Simulation summary

r2SCAN+SOC predicts that S at the F position in PtAgF₆ in R-3 (1 in 24) has a DOS within ~0.4 eV of EF of 0.609 states/eV per atom.

HSE06 hybrid DFT gives SrGa₅(11-20) surface in P6/mmm (6.8 Å film) a calculated bandgap of 0.0 eV.